DFT results

| crystal | symmetry | theory | remark | bulk/shear modulus ratio | v$_{l}$ [km s⁻¹] | transverse speed of sound [km s⁻¹] | average elastic wave velocity v$_{m}$ [km s⁻¹] | θ$_{D}$ [K] | minimum lattice thermal conductivity κ$_{min}$ [W/(m K)] |
|---|---|---|---|---|---|---|---|---|---|
| Mo$_{3}$NiTi$_{4}$ | No. 47 | r²SCAN | metallic, and in good metals electrons carry most of the heat | 4.22 | 5.62 | 2.38 | 2.69 | 324 | 0.95 |
| N$_{6}$WZr$_{3}$ | No. 36 | r²SCAN | - | 2.32 | 6.42 | 3.36 | 3.76 | 482 | 1.4 |